DFT results

## GeBi3SbSe7 (P3m1)
rev-vdW-DF2 results
formation energy per atom: -0.3 eV per atom

## Sn₃SO₆ (P2₁/m, monoclinic)
PBEsol results
remark: doubtful: it includes the strain energy of another functional's geometry
formation energy per atom: -1.4 eV per atom

## ReSc₂O₅ (P4/n, tetragonal)
PBEsol results
formation energy per atom: -2.7 eV per atom

## GaHgSeTe (C2, monoclinic)
AM05 results
remark: doubtful: it includes the strain energy of another functional's geometry
formation energy per atom: -0.2 eV per atom

## AlY₂Sc₂N₅ (C2/m, monoclinic)
MACE-MPA-0+D3(BJ) (machine-learned potential) results
formation energy per atom: -1.7 eV per atom

## TaLa₃O₇ (C222₁, orthorhombic)
PBEsol results
formation energy per atom: -3.5 eV per atom

## NbTaGe₂Si₂ (Cm, monoclinic)
PET-OMAD-S (machine-learned potential) results
formation energy per atom: -0.4 eV per atom

## CrAgCs₂Cl₆ (P3̄m1, trigonal)
LDA results
formation energy per atom: -1.6 eV per atom